First-principles data

Mo(CH2CHCH2)2 adsorbed on Mo(110) by RPBE//rev-vdW-DF2 (remark: the same calculation in rev-vdW-DF2 missed its lab check) => energy of formation from Mo(s), CH4(g) and H2(g) 5.86 eV
COH on O/Rh(111) at an O precoverage of 6.0 atoms/nm², 1.01 nm² cell by r2SCAN+rVV10//rev-vdW-DF2 (remark: the same calculation in rev-vdW-DF2 missed its lab check on clean surfaces; the slab's lower magnetic state isn't used) => E_form (ref. CH4(g), H2O(g), H2(g)) 1.02 eV, change in adsorption energy relative to the clean surface (positive = weaker binding) 0.12 eV
intact O2 molecule in the interstitial space of amorphous In–Ga–Zn oxide (In/Ga/Zn = 2/1/3), at a site beside a void where it rests at charge 0 as a triplet O2 molecule, with O bonded to no metal, and O bonded to Zn at 2.19 Å, Fermi level at the conduction band minimum, against O2 gas by HSE06 (relaxed in HSE06) (remark: a learned potential made the glass; not checked against measurements, and a related check on crystals missed; without dispersion; one site in one model) => defect formation energy E^f[X^q] for q = 0 1.29 eV, defect formation energy E^f[X^q] for q = -1 0.38 eV, defect formation energy E^f[X^q] for q = -2 -0.14 eV
chlorine incorporated in place of oxygen in an amorphous In-Ga-O network (In-to-Ga ratio of 3 to 1), mean over sites, Fermi level at the conduction band minimum, against ½Cl2 and ½O2 by DD-PBE0 (remark: a learned potential made the glass; not checked against measurements; the sites that gave a value needn't be typical; some sites trap no further electrons; some of its traps are shallow in r2SCAN, and may ionise in a larger cell) => defect formation energy E^f[X^q] for q = -1 3.46 eV
single H2O inserted as an intact molecule or an OH pair into a low-density (4.75 g/cm³) a-InGaZnO4 model, at a site beside a void where it rests at charge 0 as two hydroxyls, with O bonded to Ga at 1.89 Å, Ga at 2.19 Å, and O bonded to Zn at 1.88 Å, In at 2.20 Å, Fermi level at the conduction band minimum, against water vapour by HSE (remark: a learned potential made the glass; not checked against measurements, and a related check on crystals missed; without dispersion; one site in one model; includes a lasting rearrangement of the glass) => defect formation energy E^f[X^q] for q = 0 -1.30 eV
AlH2(N(CH3)3) surface species on Al-terminated RuAl(100) by r2SCAN+rVV10//rev-vdW-DF2 (remark: the same calculation in rev-vdW-DF2 missed its lab check) => formation energy w.r.t. Al(s) + CH4(g) + NH3(g) + H2(g) 1.49 eV
CH2C adsorbed on Ru(0001) by optB88-vdW//rev-vdW-DF2 (remark: the same calculation in rev-vdW-DF2 missed its lab check) => ΔE_f [CH4(g)/H2(g) reference] 1.38 eV
SiHCH3 adsorbed on δ-Ni2Si(100) (b < a < c setting) with Ni termination by rev-vdW-DF2 (remark: this method missed its lab check) => E_form (ref. CH4(g), SiH4(g), H2(g)) -1.10 eV
F_i in a-In-Ga-O (In:Ga = 1:5), at a site where it rests at charge -1 as a fluoride ion, with F bonded to Ga at 1.96 Å, In at 2.23 Å, Fermi level at the conduction band minimum, against ½F2 by HISS (remark: a learned potential made the glass; not checked against measurements; one site in one model) => defect formation energy E^f[X^q] for q = -1 -3.91 eV
an O vacancy near the interface of orthorhombic Hf0.5Zr0.5O2(100) on amorphous SiO2, 0.3 Å into the orthorhombic Hf0.5Zr0.5O2 from interface 2, at a site bonded to 1 Hf + 1 Si + 1 Zr, Fermi level at the VBM of orthorhombic Hf0.5Zr0.5O2, against O2 molecules by r²SCAN (remark: one site in one model; not checked against measurements) => E^f (q = 0) 5.83 eV
MoO2(NH3)Br adsorbed on the Mo/N-terminated (001) surface of β-Mo2N by optB88-vdW//rev-vdW-DF2 (remark: the same calculation in rev-vdW-DF2 missed its lab check) => reaction energy of formation from solid molybdenum and the gases HBr, NH3, H2O and H2 -5.29 eV
an O vacancy near the interface of amorphous Al2O3 on amorphous InGa3Zn2O8, 6.3 Å into the amorphous InGa3Zn2O8 from interface 1, at a site bonded to 1 Ga + 2 In + 1 Zn, Fermi level at the VBM of amorphous InGa3Zn2O8, against O2 molecules by r²SCAN (remark: one site in one model; a lower structure may be missing; not checked against measurements) => E^f (q = +2) -0.89 eV